Computed values

Compound  Space group  System  Method  Remark  Result
Ge dangling bond (backed by three Si) with added Cl near the interface of SiO2 on relaxed Si0.75Ge0.25(001)  -  at a depth of 0.6 Å in the Si0.75Ge0.25 from interface 2  HISS  one site in one model; one charge is only metastable; a lower structure may be missing; the same calculation in HSE06 missed its lab check  transition level above valence band of Si0.75Ge0.25 (+2/0) -1.02 eV
tetragonal TiSrO3  No. 140  rhodium at the titanium position (RhTi), μ_tot(q = 0) = 1 μB, μ_tot(q = -1) = 0 μB  DD-r²SCAN + one-dimensional multiphonon theory with HSE06 coupling  depends on the cell's size; may include a distortion of the host itself; such values missed their lab check badly, and real capture can be far faster  direct multiphonon capture cross-section at 300 K (electron capture at charge 0) 2.1e-20 cm²
β-Si3N4(0001) surface with 6.0 NH2 groups and 6.0 NH groups per nm²  -  etch step (*N)2TiF2 + HCl(g) → (*N)TiClF2 + *NH (HCl breaking the Ti-N back bond; once the site has reacted with 1 HF; Ti in place of the reacting Si atom; the site also has a dative bond to *NH2), supercell cross-section 1.50 nm²  HSE06-D3(BJ)//r²SCAN+rVV10  -  theoretical gap of the thin slab with its surface states (before the step) 3.66 eV; highest occupied level of the slab (before the step, relative to vacuum) -5.26 eV; lowest unoccupied level of the slab (before the step, relative to vacuum) -1.59 eV; theoretical gap of the thin slab with its surface states (after the step, with any gaseous product gone) 3.11 eV; highest occupied level of the slab (after the step, with any gaseous product gone, relative to vacuum) -5.75 eV; lowest unoccupied level of the slab (after the step, with any gaseous product gone, relative to vacuum) -2.64 eV
polar orthorhombic HfO2  No. 29  silicon–silicon complex (SiHf–SiHf), charge +1, spin 1/2, about C1 symmetry, nucleus: Si with 5 O at 1.69 to 1.81 Å, part of the defect, 1.81 Å from the atom with the most spin  DD-PBE0 on HSE06 geometries  a lower, rearranged state exists; the electron may be partly the host's own  net spin on the atom (in its Voronoi cell) -0.013 electrons